First-principles data

Formula & Symmetry & System & Theory & Remark & Result \\
\hline
L10 PtCo & P4/mmm, #123 & - & PBEsol+DMFT & - & long-time d-shell moment in the paramagnet (maximum over sites) 1.222 μ_B; max. d-shell μ_inst 1.781 μ_B; effective mass enhancement 2.735 \\
AlMo3Nb3Ta & R3, #146 & - & PBEsol+DMFT & - & long-time d-shell moment in the paramagnet (maximum over sites) 0.091 μ_B; max. d-shell μ_inst 1.768 μ_B; effective mass enhancement 1.093 \\
Ir6CrSc & P4/mmm, #123 & lattice fixed to that of TiCrIr6 & PBEsol+DMFT & - & long-time d-shell moment in the paramagnet (maximum over sites) 0.285 μ_B; max. d-shell μ_inst 2.047 μ_B; effective mass enhancement 1.071 \\
cubic perovskite SrNbO3 & Pm-3m & +0.8% biaxial strain in the (111) plane & PBEsol+DMFT & - & long-time d-shell moment in the paramagnet (maximum over sites) 0.186 μ_B; max. d-shell μ_inst 1.493 μ_B; effective mass enhancement 1.220 \\
Pt2Co3 & P-3m1, #164 & +0.75% equibiaxial strain in (0001) & PBEsol+DMFT & - & long-time d-shell moment in the paramagnet (maximum over sites) 1.198 μ_B; max. d-shell μ_inst 1.766 μ_B; effective mass enhancement 2.434 \\
MoTi2Se2Te4 & P3m1, #156 & - & PBEsol+DMFT & - & long-time d-shell moment in the paramagnet (maximum over sites) 0.105 μ_B; max. d-shell μ_inst 1.810 μ_B; effective mass enhancement 1.138 \\
InMnNb & P63/mmc, #194 & - & PBEsol+DMFT & - & long-time d-shell moment in the paramagnet (maximum over sites) 2.621 μ_B; max. d-shell μ_inst 3.058 μ_B \\
V2ZrHfC2N2 & C2/m, #12 & - & PBEsol+DMFT & - & long-time d-shell moment in the paramagnet (maximum over sites) 1.667 μ_B; max. d-shell μ_inst 2.275 μ_B; effective mass enhancement 2.185 \\
Cu8V & I4/mmm, #139 & under uniaxial strain of +1.5% in the [001] direction & PBEsol+DMFT & not the ground state & long-time d-shell moment in the paramagnet (maximum over sites) 2.664 μ_B; max. d-shell μ_inst 3.038 μ_B \\
MgNi3O4 & Pm-3n & - & PBEsol+DMFT & - & long-time d-shell moment in the paramagnet (maximum over sites) 0.910 μ_B; max. d-shell μ_inst 1.444 μ_B; effective mass enhancement 4.254 \\
W2NbS4Se2 & P-3m1, #164 & - & PBEsol+DMFT & - & long-time d-shell moment in the paramagnet (maximum over sites) 0.136 μ_B; max. d-shell μ_inst 1.674 μ_B; effective mass enhancement 1.054 \\
CoW & Pmma, #51 & - & PBEsol+DMFT & - & long-time d-shell moment in the paramagnet (maximum over sites) 0.168 μ_B; max. d-shell μ_inst 1.465 μ_B; effective mass enhancement 1.238 \\
Ni4Se & P-421c & - & PBEsol+DMFT & - & long-time d-shell moment in the paramagnet (maximum over sites) 0.122 μ_B; max. d-shell μ_inst 0.980 μ_B; effective mass enhancement 1.641 \\
Zn2Mo & Cmcm, #63 & - & PBEsol+DMFT & - & long-time d-shell moment in the paramagnet (maximum over sites) 0.132 μ_B; max. d-shell μ_inst 1.767 μ_B; effective mass enhancement 1.131 \\
ScNb2O6 & P-1 & - & PBEsol+DMFT & - & long-time d-shell moment in the paramagnet (maximum over sites) 0.292 μ_B; max. d-shell μ_inst 1.438 μ_B; effective mass enhancement 1.278 \\
Al2CoNi & P4/mmm, #123 & - & PBEsol+DMFT & - & long-time d-shell moment in the paramagnet (maximum over sites) 0.302 μ_B; max. d-shell μ_inst 1.341 μ_B; effective mass enhancement 1.464 \\
Ga5FeOs4 & P4/mmm, #123 & -1.6% equibiaxial strain in (110) & PBEsol+DMFT & - & long-time d-shell moment in the paramagnet (maximum over sites) 0.833 μ_B; max. d-shell μ_inst 1.893 μ_B; effective mass enhancement 1.357 \\
Ti2ZnO4 & Cmcm, #63 & - & PBEsol+DMFT & - & long-time d-shell moment in the paramagnet (maximum over sites) 0.203 μ_B; max. d-shell μ_inst 1.341 μ_B; effective mass enhancement 1.435 \\
GaCu2Mn & P4/mmm, #123 & - & PBEsol+DMFT & - & long-time d-shell moment in the paramagnet (maximum over sites) 2.800 μ_B; max. d-shell μ_inst 3.116 μ_B \\
Ir2CoCr13 & P4/mmm, #123 & - & PBEsol+DMFT & - & long-time d-shell moment in the paramagnet (maximum over sites) 1.112 μ_B; max. d-shell μ_inst 2.044 μ_B \\
VMgO3 & Cmcm, #63 & - & PBEsol+DMFT & - & long-time d-shell moment in the paramagnet (maximum over sites) 1.008 μ_B; max. d-shell μ_inst 1.584 μ_B \\
IrV3N & Pm-3m, #221 & - & PBEsol+DMFT & - & long-time d-shell moment in the paramagnet (maximum over sites) 0.242 μ_B; max. d-shell μ_inst 1.838 μ_B; effective mass enhancement 1.317 \\
VNaCs2I6 & P-3m1, #164 & +3% shear, axes [1-100] and [0001] & PBEsol+DMFT & - & long-time d-shell moment in the paramagnet (maximum over sites) 2.176 μ_B; max. d-shell μ_inst 2.430 μ_B \\
AuV & P4/mmm, #123 & under uniaxial strain of +1.5% in the [001] direction & PBEsol+DMFT & - & long-time d-shell moment in the paramagnet (maximum over sites) 1.034 μ_B; max. d-shell μ_inst 2.236 μ_B; effective mass enhancement 1.957 \\